Computed values

[rev-vdW-DF2] SiMe3(OMe) adsorbed on bare C54-TiSi2(001), coverage 0.64 per nm², intact (remark: the thin slab distorts; the surface is metastable, as it has a lower form; at best metastable, as a reacted form is lower in r2SCAN+rVV10; a bond of the surface opens): minimum O-Ti distance between adsorbate O and surface Ti = 2.17 angstrom
[r2SCAN+rVV10] EtOH adsorbed on fluorinated anatase TiO2(101), with 5.2 terminal F and 5.2 bridging F per nm², coverage 0.86 per nm², intact: minimum O-Ti distance between adsorbate O and surface Ti = 2.16 angstrom, O-H(ads)···F hydrogen bond length (shortest, H···F) = 1.77 angstrom, largest Δr(C–O) upon adsorption = 0.032 angstrom, largest Δr(O–H) upon adsorption = 0.016 angstrom, largest Δr(C–H) upon adsorption = -0.011 angstrom
[r2SCAN+rVV10] O2 on the clean TiN(111) surface, Ti-terminated, coverage 1.08 per nm², reacted: split into 2 × O (on Ti), 1 O-O bond opened (remark: the slab's magnetism is unchecked; the slab's magnetism is probably much exaggerated): minimum O-Ti distance between adsorbate O and surface Ti = 1.94 angstrom
[r2SCAN+rVV10] H2O on the pristine TiO2-terminated (001) surface of tetragonal SrTiO3, coverage 0.83 per nm², intact (remark: the real surface's reconstruction is left out): minimum O-Ti distance between adsorbate O and surface Ti = 2.17 angstrom, shortest hydrogen-to-acceptor distance, O-H···O, with the H from the adsorbate = 1.96 angstrom, largest Δr(O–H) upon adsorption = 0.019 angstrom